| compound | system | theory | remark | result |
|---|---|---|---|---|
| Hf (single atom) / free-standing pristine 1L 1T-SnS$_2$ | at its adsorption site | r²SCAN+rVV10 | this method missed its lab check | normal distance to the central plane of the 2D layer 2.44 angstrom |
| Ga (single atom) / free-standing pristine 1L 1T-PtS$_2$ | at its energetically most favourable site | r²SCAN+rVV10 | - | normal distance to the central plane of the 2D layer 0.88 angstrom; Bader partial charge of gallium 1.25 e; site-projected moment of Ga (Hirshfeld scheme) 0.01 μB; total spin moment of the cell 1 μB; nearest-neighbor Ga–S distance 2.27 angstrom; nearest-neighbor Ga–Pt distance 2.40 angstrom |
| one Ne atom on free-standing pristine monolayer 1T-HfS2 | at the penetration transition state | r²SCAN+rVV10 | bonds of the sheet break open | d$_⊥$ from the sheet midplane 0.11 angstrom; AIM atomic charge q(Ne) -0.09 e; d$_{min}$(guest Ne–sheet Hf) 2.35 angstrom; pore widening, taken as the average in-plane shift of the nearest atoms away from the guest 0.35 angstrom; maximum displacement of the membrane atoms 1.04 angstrom; M$_{tot}$ (spin) 0.00 μB |
| one Pd atom on free-standing monolayer 1H-MoS2 with Nb in place of one Mo | at the transition state for passing through | r²SCAN+rVV10 | - | normal distance to the central plane of the 2D layer 0.32 angstrom; Bader partial charge of palladium 0.03 e; site-projected moment of Pd (Hirshfeld scheme) 0.24 μB; total spin moment of the cell 1 μB; nearest-neighbor Pd–S distance 2.28 angstrom; nearest-neighbor Pd–Mo distance 2.39 angstrom |
| one Re atom on free-standing monolayer 1H-TaS2 with one Ta vacancy | at the transition state for passing through | rev-vdW-DF2 | the top is a crossing of two electronic states | normal distance to the central plane of the 2D layer 1.93 angstrom; Bader partial charge of rhenium 0.95 e; site-projected moment of Re (Hirshfeld scheme) 1.31 μB; total spin moment of the cell 0.79 μB; nearest-neighbor Re–S distance 2.20 angstrom; distortion energy of the sheet 0.91 eV |
| Hf (single atom) / free-standing pristine 1L 1T-PtSe$_2$ | at its adsorption site | r²SCAN+rVV10 | this method missed its lab check | normal distance to the central plane of the 2D layer 0.31 angstrom |
| one Re atom on a free-standing octahedral (1T) HfS$_2$ monolayer missing one S atom from the upper face and a nearest S atom from the lower face | transition state for permeation through the layer | r²SCAN+rVV10 | - | normal distance to the central plane of the 2D layer 0.05 angstrom; Bader partial charge of rhenium -0.55 e; nearest-neighbor Re–S distance 2.40 angstrom; nearest-neighbor Re–Hf distance 2.43 angstrom; distortion energy of the sheet 1.90 eV |
| one Y atom on substrate-free graphene with a complex of one C vacancy and 3 N substitutionals on its rim sites | at its adsorption site | r²SCAN+rVV10 | this method missed its lab check | normal distance to the central plane of the 2D layer 1.67 angstrom |
| one Na atom on a free-standing trigonal-prismatic (1H) TaS$_2$ monolayer lacking one S atom in the upper face and the S atom directly beneath it | transition state for permeation through the layer | rev-vdW-DF2 | - | normal distance to the central plane of the 2D layer 0.17 angstrom; Bader partial charge of sodium 0.77 e; site-projected moment of Na (Hirshfeld scheme) 0.00 μB; total spin moment of the cell 0 μB; nearest-neighbor Na–S distance 2.64 angstrom; nearest-neighbor Na–Ta distance 3.00 angstrom |
| single Pb adatom on suspended graphene containing a H-passivated divacancy, one H on each of its 4 edge atoms | at its adsorption site | r²SCAN+rVV10 | this method missed its lab check | normal distance to the central plane of the 2D layer 2.15 angstrom |
| one Mn atom on a free-standing trigonal-prismatic (1H) WS$_2$ monolayer lacking one S atom in the upper face and the S atom directly beneath it | at its adsorption site | r²SCAN+rVV10 | this method missed its lab check | normal distance to the central plane of the 2D layer 1.96 angstrom |
| one Al atom on free-standing monolayer 1H-MoS2 with two S vacancies, one in each face and as close as they can be, at 2% biaxial tension | where it lands | r²SCAN+rVV10 | this method missed its lab check | normal distance to the central plane of the 2D layer 2.79 angstrom |
| single F atom on freestanding 1L h-BN with one V_B defect | at the penetration transition state | r²SCAN+rVV10 | - | d$_⊥$ from the sheet midplane 0.00 angstrom; AIM atomic charge q(F) -0.35 e; magnetic moment in the PAW sphere of F 0.00 μB; d$_{min}$(guest F–sheet N) 1.40 angstrom; maximum displacement of the membrane atoms 0.67 angstrom; strain energy of the sheet 0.71 eV |
| one Ag atom on free-standing pristine monolayer InSe | where it lands | r²SCAN+rVV10 | this method missed its lab check | normal distance to the central plane of the 2D layer 4.27 angstrom |
| single Ag adatom on free-standing pristine monolayer h-BN under 4% biaxial tensile strain | at its adsorption site | r²SCAN+rVV10 | this method missed its lab check | normal distance to the central plane of the 2D layer 2.64 angstrom |
| single Hf atom on freestanding pristine graphene | at its adsorption site | r²SCAN+rVV10 | this method missed its lab check | normal distance to the central plane of the 2D layer 2.01 angstrom |
| one W atom on a free-standing trigonal-prismatic (1H) TaS$_2$ monolayer lacking one S atom in the upper face and the S atom directly beneath it | transition state for permeation through the layer | rev-vdW-DF2 | - | normal distance to the central plane of the 2D layer 0.32 angstrom; Bader partial charge of tungsten 0.21 e; site-projected moment of W (Hirshfeld scheme) 0.00 μB; total spin moment of the cell 0 μB; nearest-neighbor W–S distance 2.48 angstrom; nearest-neighbor W–Ta distance 2.48 angstrom |
| single V atom on freestanding pristine monolayer 1H-MoTe$_2$ | at its adsorption site | r²SCAN+rVV10 | this method missed its lab check | normal distance to the central plane of the 2D layer 3.15 angstrom |
| C/graphene (single atom, free-standing sheet, C₆-ring vacancy with its 6 edge atoms replaced by N) | at its landing site | r²SCAN+rVV10 | - | d$_⊥$ from the sheet midplane 0.00 angstrom; AIM atomic charge q(C) 0.67 e; magnetic moment in the PAW sphere of C 0.00 μB; d$_{min}$(guest C–sheet N) 1.48 angstrom; maximum displacement of the membrane atoms 0.27 angstrom; M$_{tot}$ (spin) 0.00 μB |
| one Mn atom on free-standing pristine monolayer h-BN, at 4% biaxial tension | where it lands | r²SCAN+rVV10 | this method missed its lab check | normal distance to the central plane of the 2D layer 3.43 angstrom |
| one Ga atom on free-standing monolayer 1H-MoS2 with two S vacancies, one in each face and as close as they can be | at the transition state for passing through | r²SCAN+rVV10 | - | normal distance to the central plane of the 2D layer 1.12 angstrom; Bader partial charge of gallium 0.16 e; site-projected moment of Ga (Hirshfeld scheme) 0.01 μB; total spin moment of the cell 1 μB; nearest-neighbor Ga–Mo distance 2.43 angstrom; distortion energy of the sheet 4.31 eV |
| one Al atom on free-standing pristine monolayer 1T-TiS2 | at its deepest site | r²SCAN+rVV10 | - | normal distance to the central plane of the 2D layer 1.17 angstrom; Bader partial charge of aluminum 2.35 e; site-projected moment of Al (Hirshfeld scheme) 0.01 μB; total spin moment of the cell 2.96 μB; nearest-neighbor Al–S distance 2.15 angstrom; nearest-neighbor Al–Ti distance 2.77 angstrom |
| single Cs atom on freestanding pristine graphene | transition state for permeation through the layer | r²SCAN+rVV10 | - | normal distance to the central plane of the 2D layer 0.06 angstrom; Bader partial charge of cesium 0.85 e; site-projected moment of Cs (Hirshfeld scheme) 0.01 μB; total spin moment of the cell 1 μB; nearest-neighbor Cs–C distance 2.37 angstrom; distortion energy of the sheet 16.96 eV |
| Pd (single atom) / free-standing pristine 1L 1T-PtSe$_2$ | at its adsorption site | r²SCAN+rVV10 | this method missed its lab check | normal distance to the central plane of the 2D layer 2.78 angstrom |
| one Mo atom on free-standing graphene with a single C vacancy, at 2% biaxial tension | where it lands | r²SCAN+rVV10 | this method missed its lab check | normal distance to the central plane of the 2D layer 1.29 angstrom |
| single Ca adatom on suspended graphene containing a H-passivated divacancy, one H on each of its 4 edge atoms | at its adsorption site | r²SCAN+rVV10 | this method missed its lab check | normal distance to the central plane of the 2D layer 2.02 angstrom |
| single Sc atom on freestanding pristine monolayer 1H-MoSe$_2$ | transition state for permeation through the layer | r²SCAN+rVV10 | - | normal distance to the central plane of the 2D layer 1.46 angstrom; Bader partial charge of scandium 1.54 e; site-projected moment of Sc (Hirshfeld scheme) 0.00 μB; total spin moment of the cell 1 μB; nearest-neighbor Sc–Se distance 2.39 angstrom; nearest-neighbor Sc–Mo distance 2.58 angstrom |
| one Cr atom on free-standing pristine monolayer 1T-PtSe2 | where it lands | r²SCAN+rVV10 | this method missed its lab check | normal distance to the central plane of the 2D layer 2.70 angstrom |
| one Sn atom on a free-standing octahedral (1T) SnS$_2$ monolayer missing one S atom from the upper face and a nearest S atom from the lower face | transition state for permeation through the layer | r²SCAN+rVV10 | - | normal distance to the central plane of the 2D layer 3.14 angstrom; Bader partial charge of tin 1.01 e; site-projected moment of Sn (Hirshfeld scheme) 0.00 μB; total spin moment of the cell 0 μB; nearest-neighbor Sn–S distance 2.48 angstrom; distortion energy of the sheet 3.71 eV |
| Cr single atom on defective free-standing graphene with one C vacancy | at its adsorption site | r²SCAN+rVV10 | this method missed its lab check | normal distance to the central plane of the 2D layer 1.25 angstrom |
| single Mo atom on a freestanding hexagonal-phase SiO$_2$ bilayer, pristine | at its adsorption site | r²SCAN+rVV10 | this method missed its lab check | normal distance to the central plane of the 2D layer 4.67 angstrom |
| one Ag atom on free-standing pristine monolayer 1T-HfS2 | where it lands | r²SCAN+rVV10 | this method missed its lab check | normal distance to the central plane of the 2D layer 2.97 angstrom |